Computed values

1. RhCu [Cmmm], at 3 GPa: r²SCAN a-axis lattice constant 2.680 Å, cell parameter along the b axis 4.443 Å, unit-cell parameter c 4.321 Å, crystallographic density D_x 10.75 g/cm^3, mean nearest-neighbour distance 2.542 Å, shortest bond length from Cu to its first coordination sphere 2.542 Å